Relaxed structures from a DFT study of a free-standing (011) film of 4 cation layers cut from polar orthorhombic (Pca21) Hf0.5Zr0.5O2; polar axis c, Hf and Zr in alternate planes, with 3 H2O taken up on each face and 1 × (H⁺ taken off on the positive face and H⁺ added on the negative face) per 37 Å² cell

They can include metastable forms, forms that only their symmetry keeps from distorting, and reference structures, such as a clean host or a free molecule. Many lattices were held, and may come from another functional. Learned potentials proposed many of the starting structures, and made any amorphous part.

A film (12 H, 4 Hf, 22 O and 4 Zr atoms), relaxed in r2SCAN+rVV10:
42
Lattice="5.2481 0 0 0.0182 7.1418 0 0 0 24.3" pbc="T T F"
H 0.345 3.425 6.986
H 4.431 5.667 7.472
H 1.253 5.618 7.618
O 0.292 4.057 7.708
O 1.486 6.564 7.791
H 2.5 6.618 7.804
O 4.047 6.388 8.001
H 3.441 5.047 8.953
O 4.058 1.719 9.277
Hf 0.089 0.114 9.367
O 1.366 1.77 9.366
Zr 0.103 3.356 9.671
O 3.325 4.398 9.688
O 0.664 5.301 10.065
Hf 2.775 1.694 10.911
O 3.885 6.938 10.914
O 1.26 0.189 11.303
Zr 2.342 5.405 11.254
O 4.407 2.813 11.538
O 1.669 3.357 11.59
O 3.825 5.195 12.839
Zr 4.996 7.073 12.789
O 3.2 1.011 13.04
O 1.187 5.421 13.128
Hf 0.081 3.549 13.175
O 0.591 1.552 13.674
O 3.842 3.325 14.545
Hf 2.741 5.115 14.625
Zr 2.422 1.761 14.722
O 1.379 3.593 14.921
O 4.448 6.451 14.93
H 0.836 6.707 15.326
O 1.803 6.867 15.386
H 4.264 7.126 15.619
H 0.363 3.482 16.341
O 3.458 1.421 16.51
O 3.109 4.866 16.825
H 3.944 4.302 17.033
H 3.051 0.785 17.109
H 4.62 2.555 17.072
O 5.158 3.377 17.207
H 2.377 4.467 17.314

A film (12 H, 4 Hf, 22 O and 4 Zr atoms), relaxed in r2SCAN+rVV10:
42
Lattice="5.2481 0 0 0.0182 7.1418 0 0 0 24.4" pbc="T T F"
H 5.222 3.444 7.019
H 4.411 5.521 7.668
H 1.315 5.78 7.697
O 0.049 4.056 7.756
O 4.148 6.443 7.925
H 3.127 6.568 7.953
O 1.612 6.62 8.084
H 2.873 4.397 8.849
O 4.062 1.673 9.323
Hf 0.168 0.112 9.451
O 1.364 1.832 9.466
Zr 0.043 3.339 9.724
O 3.207 4.266 9.743
O 0.607 5.25 10.185
Hf 2.782 1.702 10.982
O 3.875 6.918 10.976
Zr 2.328 5.393 11.326
O 1.26 0.181 11.352
O 4.418 2.815 11.59
O 1.701 3.342 11.771
Zr 4.977 7.066 12.85
O 3.815 5.186 12.899
O 3.191 1.008 13.096
Hf 0.085 3.552 13.244
O 1.18 5.438 13.195
O 0.573 1.542 13.74
O 3.828 3.319 14.608
Hf 2.733 5.109 14.69
Zr 2.408 1.761 14.778
O 1.362 3.595 14.99
O 4.437 6.446 14.987
H 0.83 6.707 15.386
O 1.797 6.866 15.452
H 4.254 7.124 15.673
H 0.351 3.475 16.41
O 3.446 1.416 16.565
O 3.103 4.865 16.888
H 4.602 2.547 17.131
H 3.935 4.294 17.097
H 3.037 0.777 17.158
O 5.14 3.367 17.273
H 2.369 4.476 17.381
